Computed values

According to r²SCAN, an O atom (bonded to 2 In and 2 Ga; 2.94 Å from the defect) at an O vacancy holding one H (charge +1; as H on metal; the missing O was bonded to 2 In and 2 Ga; nearest metals Ga at 1.8 Å, In at 2.2 Å, Ga at 2.3 Å, In at 2.4 Å and Ga at 3.4 Å) in a-InGaO (In:Ga = 2:1) (remark: not checked against measurements; a learned potential made the glass; the structure isn't a minimum in HSE06; without the cell's charged background, about 0.2 eV higher per unit of positive charge; with the core hole its sign may differ) has an initial-state O 1s binding-energy shift (relative to its element's mean in the defect-free film) of 0.15 eV and an initial-state O 1s binding-energy shift (relative to the same atom without the defect) of 0.02 eV.
According to r2SCAN ΔSCF on r2SCAN+rVV10 geometries, a surface Al atom (bonded to 9 Al, and to Al of the adsorbate; level with the adsorbate-free surface's top heavy atom; one of 2 alike) beside the adsorbed product of the step AlMe2(OiPr) → AlMe(OiPr)* + Me* on clean Al(111) (surface coverage 0.91 nm⁻²) (remark: its lab check passed, but had no case like this; the product may have lower forms) has a core-level Al 2p3/2 binding energy (from the Fermi level, calibrated to one measured line) of 72.39 eV, a core-level Al 2p3/2 binding-energy shift (relative to the substrate's own line) of -0.26 eV, an initial-state part of the Al 2p3/2 shift (relative to the substrate's own line) of -0.26 eV and a final-state (screening) part of the Al 2p3/2 shift (relative to the substrate's own line) of 0.00 eV.
At the r²SCAN level, an O vacancy holding one H in amorphous In-Ga-Sn oxide (In:Ga:Sn = 1:1:1) (charge -1, with H bonded to Sn at 1.71 Å, In at 1.97 Å, and 2.34 Å from the nearest O) (remark: a learned potential made the glass; this method's wavenumbers just missed their lab check) shows a highest harmonic wavenumber of H of 1967 cm-1 and a Bader charge of H of -0.39 e.
At the PBEsol ΔSCF on HSE06 geometries level, an O atom (bonded to 2 Si at 1.64 to 1.65 Å with an angle of 139°; 2.1 Å from the defect's centre; 1.1 Å into the amorphous SiO2 from the interface) at a Si vacancy (charge -2; 0.7 Å into the 4H-SiC from the interface) in a stack of SiO<sub>2</sub> on a 4H-SiC(11-20) substrate (remark: atoms' shifts narrowly missed their lab check; one small model of the interface; atoms move off their sites; not converged with the cell's size) shows a core-level O 1s binding-energy shift (relative to the same atom without the defect) of -0.85 eV, an initial-state part of the O 1s shift (relative to the same atom without the defect) of -1.10 eV and a final-state (screening) part of the O 1s shift (relative to the same atom without the defect) of 0.25 eV.
At the r2SCAN ΔSCF on r2SCAN+rVV10 geometries level, a surface Ga atom (bonded to 3 O, and to Cl of the adsorbate; 0.1 Å above the adsorbate-free surface's top heavy atom; Ga-O 1.81 to 1.91 Å, Ga-adsorbate Cl 2.22 Å) beside reacted ZrCl4 (split into Cl3Zr (on Ga and O) and Cl (on Ga)) on clean (010) surface of β-Ga<sub>2</sub>O<sub>3</sub> (surface coverage 0.73 nm⁻²) (remark: its lab check passed, but had no case like this; the surface is metastable, as it has a lower form; other products may be lower) shows a core-level Ga 2p3/2 binding-energy shift (relative to the substrate's own line) of 0.68 eV, an initial-state part of the Ga 2p3/2 shift (relative to the substrate's own line) of 0.77 eV and a final-state (screening) part of the Ga 2p3/2 shift (relative to the substrate's own line) of -0.09 eV.
At the r²SCAN level, the Mn_Ru-C_i pair in Ru (space group P6<sub>3</sub>/mmc, #194) (96-site supercell, pair separation 4.50 Å, 1 common host neighbor, C coordinated by 6 Ru) (remark: not checked against measurements; the functionals find different magnetic states) shows a binding energy (positive if they attract) of 0.029 eV.
According to optB86b-vdW on r2SCAN geometries, dissolved V in TaN (space group P-6m2) (rich limits set by the pure elements or spontaneous vacancies, ignoring other compounds) (remark: not checked against measurements) has an equilibrium activation energy of diffusion as an interstitial, from its most stable site (Ta-rich) of 11.84 eV and an equilibrium activation energy of diffusion as an interstitial, from its most stable site (N-rich) of 14.51 eV.
At the r2SCAN with semicore states level, a Zn atom (bonded to 5 O at 2.00 to 2.17 Å) in amorphous InGaZnO_x (In/Ga/Zn molar ratio 2/1/3) (pristine, quenched model 5) (remark: such values missed their lab check; a learned potential made the glass) shows a quadrupole coupling C_Q of ⁶⁷Zn of 19.0 MHz.
At the RPBE on r2SCAN geometries level, an extra Ga atom in amorphous Ta39Al14N47 (relaxed from the largest voids, mean over sites) (remark: the same calculation in r2SCAN missed its lab check; a learned potential made the glass; other atoms move most in some hops; single hops understate the barrier to diffusion) shows a barrier of the easiest single hop of 1.10 eV and a solution energy at the easiest hop's saddle (against bulk Ga) of 2.86 eV.
At the r2SCAN on HSE06 geometries level, Ga on Sn's site next to interstitial H in rutile SnO2 (space group P42/mnm) (charge +1, spin 1/2, about C1 symmetry, nucleus: Ga with 6 O at 1.88 to 2.25 Å, part of the defect, 2.25 Å from the atom with the most spin) shows a quadrupole coupling eQVzz/h of ⁶⁹Ga of 19.3 MHz and a net spin on the atom (in its Voronoi cell) of -0.005 electrons.
At the r2SCAN with semicore states level, an O atom (bonded to 2 In and 1 Ga at 1.86 to 2.09 Å) in amorphous InGaZnO_x (In/Ga/Zn molar ratio 1/2/1) (pristine, quenched model 8) (remark: such values missed their lab check; a learned potential made the glass; the sign means little, as η is near 1) shows a quadrupole coupling C_Q of ¹⁷O of 4.78 MHz.
According to PBEsol, interstitial F at the Σ3 (112)[1-10] symmetric tilt grain boundary in L12 Al3Sc (0.61 solute atoms/nm²) (remark: not checked against measurements) has a segregation energy from the same sort of site in bulk Al3Sc (negative if bound) (most stable site) of -1.03 eV.
At the r²SCAN level, an In atom (bonded to 5 O; 3.28 Å from the defect) at an O vacancy (charge 0; the missing O was bonded to 3 In and 1 Ga; nearest metals Ga at 1.6 Å, In at 2.1 Å, In at 2.3 Å, In at 2.6 Å and In at 3.2 Å) in a-InGaO (In:Ga = 1:1) (remark: not checked against measurements; a learned potential made the glass; with the core hole its sign may differ) shows an initial-state In 1s binding-energy shift (relative to its element's mean in the defect-free film) of -0.20 eV and an initial-state In 1s binding-energy shift (relative to the same atom without the defect) of -0.07 eV.
At the HSE06 on r2SCAN+rVV10 geometries level, a free-standing (100) film of 6 cation layers cut from non-polar orthorhombic (Pbcn) Hf0.5Zr0.5O2 (indexed on a 4.9 × 5.7 × 5.2 Å cell, Hf and Zr in alternate planes, with 1 × (O replaced by 2 F) on each face per 30 Å² cell) (remark: this method missed its lab check; the k-mesh can miss a band edge) shows an ionisation energy (from the bulk band edge, mean of both faces) of 9.48 eV.
According to PBEsol on r2SCAN geometries, interstitial N (1.5 Å outside the electrode's outer plane that the polarization points towards; nearest its centre are N at 0.0 Å, Ti at 2.1 Å and Hf at 2.1 Å) in a stack of orthorhombic Hf0.5Zr0.5O2 between TiN(111) electrodes with 5.6 more O per nm² (remark: atoms' shifts narrowly missed their lab check; one small model of the interface; the oxide has a head-to-head domain wall; includes a wider rearrangement of the stack) has an initial-state O 1s binding-energy shift caused by the defect (one atom 2.8 Å from the defect's centre, the higher in value of 2 sorts there) of -0.07 eV, an initial-state O 1s binding-energy shift caused by the defect (one atom 3.0 Å from the defect's centre) of -0.14 eV, an initial-state N 1s binding-energy shift caused by the defect (one atom 3.0 Å from the defect's centre) of -0.04 eV, an initial-state O 1s binding-energy shift caused by the defect (one atom 3.1 Å from the defect's centre) of -0.03 eV, an initial-state N 1s binding-energy shift caused by the defect (mean over 2 atoms 3.1 Å from the defect's centre) of -0.02 eV and an initial-state O 1s binding-energy shift caused by the defect (mean over 3 atoms 3.2 Å from the defect's centre) of -0.10 eV.
At the r²SCAN level, amorphous indium zinc oxide (5:1 In:Zn) with one O replaced by F (charge state +1, fluoride ion, F–In bond lengths 2.19, 2.26 and 2.58 Å) (remark: a learned potential made the glass) shows a highest harmonic wavenumber of the defect's atoms, with the host held of 350 cm-1 and a Bader charge of that F of -0.81 e.
At the r2SCAN+rVV10//rev-vdW-DF2 level, the reaction AlH2(iPr-amd)* → AlH(iPr-amd)* + H* on Al-terminated NiAl(100) (iPr-amd: N,N'-diisopropylacetamidinate) (remark: the same calculation in rev-vdW-DF2 missed its lab check; the barrier may be far too high, as the path may not begin at the reactant's lowest pose) shows an activation barrier from the adsorbed reactant of 0.64 eV and an energy of the transition state relative to the gas-phase reactant of -2.72 eV.
At the HISS level, oxygen vacancy (V_O) close to the interface between amorphous SiO<sub>2</sub> and amorphous InGaZnO<sub>4</sub> (model 2) (d<sub>int</sub> = 0.5 Å (in a-InGaZnO<sub>4</sub>, from interface #1)) (remark: one site in one model; one charge is only metastable; the glass itself may hold the carrier; includes a wider rearrangement of the stack; the same calculation in HSE06 missed its lab check) shows a transition level above valence band of amorphous InGaZnO4 (0/-2) of 4.10 eV.
According to RPBE on r2SCAN geometries, interstitial Nb diffusion in Ni<sub>2</sub>Si (space group Pnma, #62) (lattice parameters b < a < c) (remark: not checked against measurements; the whole cell distorts, so it may depend on the cell's size) has a migration barrier (along [010]) of 1.57 eV, a migration barrier (in all three dimensions) of 2.18 eV and a solution energy at the highest saddle (against bulk Nb) of 4.75 eV.
At the DD-PBE0 on HSE06 geometries level, the Cu–Lu complex (Cu<sub>i</sub>–Lu<sub>Hf</sub>) in monoclinic HfO<sub>2</sub> (charge -1, spin 1/2, about C1 symmetry, nucleus: Cu with 4 O at 1.96 to 2.34 Å, 3 Hf at 2.59 to 2.74 Å and 1 Lu at 2.64 Å, part of the defect and with the most spin) (remark: not checked against measurements; this charge is never the stable one) shows a quadrupole coupling eQVzz/h of ⁶³Cu of -42.3 MHz.
According to LAK on r2SCAN geometries, an In atom (bonded to 5 O; 3.84 Å from the defect) at an O vacancy (charge +2; the missing O was bonded to 2 Ga; nearest metals Ga at 1.6 Å, Ga at 2.7 Å, Zn at 2.8 Å, Ga at 3.1 Å and In at 3.5 Å) in amorphous InGaZnO_x (In/Ga/Zn molar ratio 1/3/2) (remark: such values missed their lab check, which had only other elements; a learned potential made the glass; includes a lasting rearrangement of the glass) has a quadrupole coupling C_Q of ¹¹⁵In of -198 MHz.
At the LAK with a full core hole on r2SCAN geometries level, an O atom (neighbours Ga at 1.80 Å (which has 4 O), Ga at 1.87 Å (4 O), Ga at 2.07 Å (5 O)) in a-GaZnO (Ga:Zn = 2:1) (lower-energy rearrangement of defect-free quenched sample 5, with a broadening of 1 eV, photon energies calibrated to the peak measured for ZnO) (remark: not checked against measurements; a learned potential made the glass) shows a peak cross-section of the O K-edge absorption (1st of 3 peaks) of 0.87 Mb, a peak cross-section of the O K-edge absorption (2nd of 3 peaks) of 0.80 Mb and a peak cross-section of the O K-edge absorption (3rd of 3 peaks) of 0.87 Mb.
According to transition-state theory on rev-vdW-DF2//r2SCAN+rVV10, the reaction NH3(g) → NH2* + H* (dissociative adsorption; NH2 goes to the Ge adatom and H to the Ge rest atom) at an adatom and the nearest rest atom (bare Ge and bare Ge) on clean Ge(111)-2×2 adatom surface (surface supercell of 1.66 nm²) (remark: r2SCAN+rVV10 missed its lab check on barriers) has a log10 of the rate of crossing the barrier in s⁻¹ (from the gas at 1 Torr, per free site, 300 °C) of -1.7, a log10 of the rate of crossing the barrier in s⁻¹ (from the gas at 1 Torr, per free site, 400 °C) of -1.1, a log10 of the rate of crossing the barrier in s⁻¹ (from the gas at 1 Torr, per free site, 500 °C) of -0.7, a log10 of the rate constant of crossing the barrier in s⁻¹ (from the adsorbed state, 300 °C) of 5.3, a log10 of the rate constant of crossing the barrier in s⁻¹ (from the adsorbed state, 400 °C) of 6.2 and a log10 of the rate constant of crossing the barrier in s⁻¹ (from the adsorbed state, 500 °C) of 6.9.
At the r2SCAN on PBEsol geometries level, randomly placed interstitial O atoms in TiSi (space group Pnma) (12.0 per 100 lattice sites) (remark: a cell changed shape, which a film might not allow) shows a density of states at the Fermi level of 0.38 states/(eV atom).
According to r²SCAN, an O vacancy in amorphous In-Hf oxide (In:Hf = 5:1) (mean over sites) (remark: a learned potential made the glass; not checked against measurements; the RPA puts such levels lower in energy; leaves out sites that trap nothing, so probably too deep for the whole film; some of its traps are shallow in r2SCAN, and may ionise in a larger cell) has a transition level below conduction band (+2/0) of -0.59 eV, a transition level below conduction band (+2/0, after any downhill hop at each charge) of -0.74 eV and a transition level below conduction band (+2/0, with both charges kept at one site) of -0.22 eV.
According to r2SCAN molecular dynamics, one impact of a neutral 25 eV Br atom on reorganized amorphous Si<sub>3</sub>N<sub>4</sub> network with fluorine and NH present (θ = 0°, impact point 0.1 Å from the uppermost Si atom, impact parameter 0.69 Å to an F at +0.6 Å and 0.10 Å to an Si at −0.8 Å relative to the top, T<sub>s</sub> = 0 K, depth positive below the highest host atom, negative above) (remark: one trajectory, not a mean; a learned potential made the glass) has a gain in potential energy (at 46.8 fs) of 5.83 eV, a gain in potential energy (at 62.8 fs) of 10.56 eV, a gain in potential energy (at 103.3 fs) of 18.16 eV, a gain in potential energy (at 144.4 fs) of 13.95 eV, a gain in potential energy (at 185.3 fs) of 13.39 eV and a gain in potential energy (at 225.3 fs) of 13.20 eV.
According to optB88-vdW//rev-vdW-DF2, the reaction WOF4* → WOF3* + F* on Si-terminated tetragonal WSi2(112) precovered with 3.2 N(CH3)2 per nm² (1.24 nm² cell) (remark: the same calculation in rev-vdW-DF2 missed its lab check on clean surfaces' barriers; DFT didn't follow the whole path; the clean surface's value is doubtful) has an energy of the transition state less that on the clean surface, both relative to the gas of 0.18 eV.
According to RPBE at r2SCAN's lattice, Al on Zn's site next to Cu on Zn's site in wurtzite ZnO (space group P63mc) (charge 0, C1 symmetry, local vibrational mode: the 2nd highest of 7, mainly a stretch of O-Al) (remark: its lab check passed, but had no case like this; the structure may be metastable in r2SCAN) has a harmonic wavenumber of 687 cm-1.
According to r²SCAN, a free-standing [2-1-10] NW (diameter 1.03 nm) of Ti (space group P6<sub>3</sub>/mmc, #194) (longitudinal transport at 300 K, 14 atoms per period) (remark: not checked against measurements; a lower magnetic state may have been missed; magnetic here, unlike the bulk, perhaps spuriously) has a ballistic conductance (Fermi level shifted by -0.2 eV) of 9.78 G₀, a ballistic conductance (Fermi level shifted by -0.1 eV) of 9.24 G₀, a ballistic conductance (Fermi level shifted by +0.1 eV) of 5.93 G₀ and a ballistic conductance (Fermi level shifted by +0.2 eV) of 5.54 G₀.
According to r2SCAN+rVV10, rs-GaN with 8.33 cation% Ca and 8.33 cation% Sn (fully relaxed Ga<sub>40</sub>Ca<sub>4</sub>Sn<sub>4</sub>N<sub>48</sub> supercell, one special quasi-random structure) (remark: not checked against measurements) has a lattice constant a of 4.314 Å.
At the RPBE//r2SCAN+rVV10 level, the removal of one surface atom as H2O(g) on SrO-terminated tetragonal SrTiO<sub>3</sub>(001), hydroxylated and reconstructed, with bridging OH (two Sr each) and lattice OH, plus 6.6 adsorbed HCl per nm² (cell area 1.21 nm²) (remark: not checked against measurements; a rebuilt layer, which a real surface needn't reach; an upper bound) shows a removal energy (at the easiest site found, with any ligands taken from the surface) of 0.71 eV.
According to LAK ΔSCF on r2SCAN geometries, a Zn atom (with a share of the trapped electrons; neighbours O at 1.91, 2.00 and 2.12 Å; nearest metal Zn at 2.48 Å; 3.45 Å from the defect) at interstitial H (charge -1; as a hydroxyl; nearest metals Zn at 2.4 Å, Ga at 2.4 Å, Zn at 2.5 Å, Zn at 2.6 Å and Ga at 2.6 Å) in amorphous InGaZnO_x (In/Ga/Zn molar ratio 1/3/6) (remark: not checked against measurements; a learned potential made the glass; metals trap two of the electrons, and in HSE06 such forms are almost never as stable as charge +1; includes a lasting rearrangement of the glass; without the cell's charged background, about 0.2 eV higher per unit of positive charge) has a core-level Zn 2p binding-energy shift (relative to its element's mean in the defect-free film) of 0.17 eV.